Calculated properties

r²SCAN+rVV10//rev-vdW-DF2 predicts that the surface reaction cyclo[CH2CH2CH2CHCHCH](ads) → chd(ads) + H(ads) on Mo(321) (chd: 1,3-cyclohexadiene) (remark: the same calculation in rev-vdW-DF2 missed its lab check) has an activation barrier from the adsorbed reactant of 0.41 eV.

rev-vdW-DF2 predicts that the reaction Ru(EtCp)2* → Ru(cyclo[C(CHCH3)CHCHCHCH])(EtCp)* + H* on Ru(0001) precovered with 0.6 (EtCp) per nm² (periodic surface cell of 1.59 square nanometres) (remark: this method missed its lab check on clean surfaces' barriers) has an activation barrier from the adsorbed reactant of 0.49 eV and an energy of the transition state less that on the clean surface, both relative to the gas of 0.27 eV.